Simulation summary

1. Au3Mn (I4/mmm, tetragonal): PBEsol (remark: not the ground state) DOS within ~0.2 eV of EF 0.479 states/eV per atom, spin polarization near the Fermi level -37.93 %, VRH shear modulus G 34.83 GPa, Young's modulus (Voigt–Reuss–Hill average) 97.33 GPa, elastic stiffness constant C11 189.6 GPa, elastic stiffness constant C12 136.3 GPa
2. Ta2C (I4/mcm, tetragonal): r2SCAN density 16.01 g/cm³, mean distance to the closest neighbouring atom 2.405 Å, cell parameter a 5.521 Å, cell parameter along the c axis 5.089 Å, average distance from the C site to its 10 nearest neighbors 2.433 Å; vs experiment: Ta2C (phase not stated): density 15.1 g/cm³ (298 K, specific gravity relative to water)
3. Rb2TiBrCl5 (I4mm), +0.75% uniaxial strain along [110]: PET-OMat-S (machine-learned potential) energy difference ΔE with respect to the unstrained lattice 0.052 meV per atom, uniaxial stress σ (positive in tension) 0.071 GPa
4. MoSiC2 (P-4m2, tetragonal), at 7.5 GPa: TPSS DOS within ~0.2 eV of EF 0.706 states/eV per atom, mean Fermi velocity ⟨vF⟩ 3.786 10⁵ m/s
5. AlCo (Pnma): HISS volume per atom 11.3 A^3/atom
6. NbK2FrO4 (I-42m, tetragonal), +4.5% shear strain between [110] and [001]: B3PW91 calculated smallest direct gap 5.500 eV
7. Al2Cd3O6 (R3m, rhombohedral): vdW-DF3-opt2 DOS within ~0.4 eV of EF 0.190 states/eV per atom
8. GaBN2 (Aem2, orthorhombic), at 1 GPa: r²SCAN+rVV10 mh* (harmonic average over directions) 1.125 m_e
9. SnCa4GeS6 (C2/m, monoclinic): r2SCAN volume per atom 23.0 A^3/atom
10. BiPTe2S4 (P1, triclinic): PET-MAD-S 1.6 (machine-learned potential) volume per atom 30.1 A^3/atom
11. Co2Ta2GeSi (Pmc2_1, orthorhombic): vdW-DF2 E_f -0.32 eV/atom
12. SnCa2Ba (Cmcm, orthorhombic), +1.6% biaxial strain in the (001) plane: PBEsol calculated energy gap 0.00 eV